Computed values

When Ta2TiGe2Si4 [C222, orthorhombic] is calculated with optB88-vdW, the cell volume per atom is 15.4 Å3/atom. When the (100) facet of ZrO2 (zirconium oxide) [C2/m, monoclinic] (film 19.0 angstroms in thickness) is calculated with revPBE (remark: doubtful: it includes the strain energy of another functional's geometry), the γ_surf is 0.76 J/m². Measurements on ZrO2 (monoclinic, P21/c) find a mean surface energy of 3.4 J/m² (surface enthalpy, anhydrous surface, averaged over facets, calorimetry on nanoparticles).